Calculated properties

1T-Li2NiO2
functional: PBEsol+U+SOC
net magnetic moment: 0.40 μB per atom